First-principles data

Ra2LaTaO6 [C2/m] was studied in HSE06 hybrid DFT, where its calculated min. direct gap equals 5.03 eV.
Within HSE06 hybrid DFT, Li7O2N [R3m] is found to have a mean atomic volume of 8 Å³ per atom.
Bi<sub>2</sub>MgPtO<sub>6</sub> [P2<sub>1</sub>/c, #14] was studied in HSE06 hybrid DFT, where its calculated VBM–CBM gap equals 2.7 eV.
Within r2SCAN+rVV10, NO<sub>2</sub>Br [Pnma, #62] is found to have a heat of formation of -0.1 eV/atom.
Within r2SCAN+U, ordered W<sub>0.5</sub>Mo<sub>0.5</sub>O<sub>3</sub> [Pc, #7] is found to have a heat of formation of -2.0 eV/atom.
kappa-Fe3AlC [Pm-3m] was studied in DFT (PBE), where its largest local moment equals 1.02 μB, its magnetic polarization J equals 0.68 T, its magnitude of the spin polarisation P at the Fermi energy equals 79 % and its energy of the lowest non-ferromagnetic order relative to the ferromagnetic state equals 13 meV per magnetic atom.
Within DFT (PBE), LiCa2Ga [Fm-3m] (element: Li) is found to have an average lithium binding energy E<sub>b</sub> of 0.44 eV/atom, an average voltage for full Li extraction of 0.44 V, a ΔV/V<sub>0</sub> on Li insertion (V<sub>0</sub> = volume of the Li-free host) of 5.4 % and a ΔE vs. competing phases (all Li extracted) of 130 meV/atom.
RbAg(NO<sub>3</sub>)<sub>2</sub> [C2, #5] was studied in HSE06 hybrid DFT, where its calculated VBM–CBM gap equals 4.0 eV.
LiLu<sub>2</sub>SbO<sub>6</sub> [P2<sub>1</sub>/c, #14] was studied in HSE06 hybrid DFT, where its calculated VBM–CBM gap equals 5.8 eV.
NdCuOTe [P4/nmm, #129] was studied in r2SCAN meta-GGA, where its mean atomic volume equals 20 Å³ per atom.
Heusler YPd<sub>2</sub>Sn was studied in the RPA on formation and cohesion (on PBEsol's orbitals), where its RPA atomization energy per atom equals 4.50 eV/atom.
Within r2SCAN+U, Li<sub>2</sub>Ni<sub>3</sub>RhO<sub>8</sub> [C2/m, #12] is found to have a net spin moment of 0.1 μB/atom.
CsRu<sub>2</sub>As<sub>2</sub> [I4/mmm, #139] was studied in r2SCAN meta-GGA, where its bulk modulus B<sub>0</sub> equals 43 GPa.
Within r2SCAN meta-GGA, Ca<sub>4</sub>Bi<sub>2</sub>Se<sub>2</sub>S<sub>5</sub> [R-3m, #166] is found to have a heat of formation of -1.7 eV/atom.
CoF<sub>4</sub> (cobalt tetrafluoride) [P2<sub>1</sub>/c, #14] was studied in r2SCANh, where its largest local moment equals 2.25 μB, its magnetic polarization J equals 0.57 T and its energy of the lowest non-ferromagnetic order relative to the ferromagnetic state equals 0.0 meV per magnetic atom.
Within r2SCAN+U, CsMnFeF<sub>6</sub> [Imma, #74] is found to have a largest local moment of 4.18 μB, a magnetic polarization J of 0.00 T and an energy of the lowest non-ferromagnetic order relative to the ferromagnetic state of -75.2 meV per magnetic atom.
Within r2SCAN meta-GGA, Fe2CoH [Immm] is found to have a largest local moment of 2.75 μB, a magnetic polarization J of 2.24 T, a magnitude of the spin polarisation P at the Fermi energy of 61 % and an energy of the lowest non-ferromagnetic order relative to the ferromagnetic state of 167 meV per magnetic atom.
Y<sub>2</sub>In [P6<sub>3</sub>/mmc, #194] was studied in DFT (PBE), where its largest local moment equals 0.16 μB, its magnetic polarization J equals 0.06 T, its magnitude of the spin polarisation P at the Fermi energy equals 38 % and its energy of the lowest non-ferromagnetic order relative to the ferromagnetic state equals 2 meV per magnetic atom.
Within DFT (PBE), CsBeSbAs [I4/mmm, #139] is found to have a mean atomic volume of 30 Å³ per atom.
Hg<sub>3</sub>Te<sub>2</sub>At<sub>2</sub> [I2<sub>1</sub>3, #199] was studied in HSE06 hybrid DFT, where its calculated VBM–CBM gap equals 2.0 eV.
TlAuF<sub>2</sub> [I4/mcm, #140] was studied in HSE06 hybrid DFT, where its mean atomic volume equals 21 Å³ per atom.
Within r2SCAN meta-GGA, TaCoB [Pnma, #62] (treated as non-magnetic) is found to have a mass density of 12.91 g cm⁻³, a cohesive energy of 6.86 eV/atom and a total density of states (TDOS) at E<sub>F</sub> of 0.707 per eV per atom.
NiAl<sub>2</sub>S<sub>4</sub> [P3m1, #156] was studied in r2SCAN meta-GGA, where its mean atomic volume equals 19 Å³ per atom.
Th(SO<sub>4</sub>)(SeO<sub>3</sub>) [Pmn2<sub>1</sub>, #31] was studied in r2SCAN meta-GGA, where its heat of formation equals -2.1 eV/atom.